crystal & symmetry & functional & result \\
\hline
trigonal Fe2Co3Ga(11-20) surface & P-3m1 & RPBE & vacuum work function 4.6 eV \\
hexagonal LiTa2N3 & P6_3/mcm & r2SCAN meta-GGA & mass density 11.29 g/cc; energy relative to competing phases -2 meV/atom; cohesive energy (E_coh) 6.66 eV atom⁻¹; density of states at the Fermi level 0.17 per eV per atom \\
cubic Zr4CN3 & Pm-3m & r2SCAN meta-GGA & bulk modulus K 257 GPa \\
monoclinic CdMnI4 & C2/m & HSE06 hybrid DFT & calculated band gap E_g 2.7 eV \\